First-principles data

harmonic phonons (r²SCAN+U, with PBEsol+U's Born charges) run on NiCoPt2O6 [Cmmm] finished: lowest optical phonon frequency at Γ from r2SCAN+U (negative if imaginary) = 94 cm⁻¹, ω_max(Γ) (r2SCAN+U, no LO-TO splitting) = 740 cm⁻¹, r2SCAN+U frequency of the lowest cell-doubling zone-boundary phonon (imaginary modes listed as negative) = 57 cm⁻¹, lowest phonon frequency ω_min in r2SCAN+U (negative if imaginary, otherwise set to 0) = 0 cm⁻¹, upper limit of the r²SCAN+U phonon spectrum = 755 cm⁻¹, average vibrational frequency from r2SCAN with a Hubbard U correction = 409 cm⁻¹
harmonic phonons (r²SCAN+U, with PBE+U's Born charges) run on alpha-NaFeO2 finished: lowest optical phonon frequency at Γ from r2SCAN+U (negative if imaginary) = 176 cm⁻¹, ω_max(Γ) (r2SCAN+U, no LO-TO splitting) = 550 cm⁻¹, r2SCAN+U frequency of the lowest cell-doubling zone-boundary phonon (imaginary modes listed as negative) = 86 cm⁻¹, lowest phonon frequency ω_min in r2SCAN+U (negative if imaginary, otherwise set to 0) = 0 cm⁻¹, upper limit of the r²SCAN+U phonon spectrum = 586 cm⁻¹, average vibrational frequency from r2SCAN with a Hubbard U correction = 326 cm⁻¹
harmonic phonons (r²SCAN+U, with PBE+U's Born charges) run on MnB2O4 [I-4] finished: lowest optical phonon frequency at Γ from r2SCAN+U (negative if imaginary) = 176 cm⁻¹, ω_max(Γ) (r2SCAN+U, no LO-TO splitting) = 984 cm⁻¹, r2SCAN+U frequency of the lowest cell-doubling zone-boundary phonon (imaginary modes listed as negative) = 69 cm⁻¹, lowest phonon frequency ω_min in r2SCAN+U (negative if imaginary, otherwise set to 0) = 0 cm⁻¹, upper limit of the r²SCAN+U phonon spectrum = 1157 cm⁻¹, average vibrational frequency from r2SCAN with a Hubbard U correction = 591 cm⁻¹
r²SCAN+U, harmonic run on Li3CoO2(O2)2 [R-3m] finished: lowest optical phonon frequency at Γ from r2SCAN+U (negative if imaginary) = 86 cm⁻¹, ω_max(Γ) (r2SCAN+U, no LO-TO splitting) = 1304 cm⁻¹, r2SCAN+U frequency of the lowest cell-doubling zone-boundary phonon (imaginary modes listed as negative) = 46 cm⁻¹, lowest phonon frequency ω_min in r2SCAN+U (negative if imaginary, otherwise set to 0) = 0 cm⁻¹, upper limit of the r²SCAN+U phonon spectrum = 1304 cm⁻¹, average vibrational frequency from r2SCAN with a Hubbard U correction = 405 cm⁻¹